crystal, symmetry, system, theory, remark, magnetization M [μB/atom]
CrPt2Cd, "P4/mmm, #123", "+2.4% strain along [110], no Poisson relaxation", GGA-PBEsol, -, 0.00
ordered TiCo2Ga0.5Al0.5, "P4/mmm, #123", "P4/mmm ordering, 100% unlike pairs", MS-B86bl, -, 0.25
Eu2O3, P-3m1, on the lattice of Lu2O3, GGA-PBEsol, -, 2.40
Sc2Fe17, "R-3m, #166", at the lattice parameters of Y2Fe17, GGA-PBEsol, -, 1.72
Cr2Te, "Cmcm, #63", -, GGA-PBEsol, doubtful, 0.05
MnFe3Co, "I4mm, #107", -, TASK, -, 2.60
Cs2MnI6, Fm-3m, -, optB86b-vdW, -, 0.34
Fe2Co7, "P-31m, #162", -, GGA-PBEsol, -, 1.80
MgSc2Co, "P4/mmm, #123", -, DFT-LDA, -, 0.00
C10H2CuF12O4, "P-1, #2", -, HSE06+D3(BJ), -, 0.03
C10H24N2NiO6, C2, at 1 GPa, vdW-DF-cx, -, 0.05
Pu2SOH2, "P-4m2, #115", -, GGA-PBEsol, -, 1.67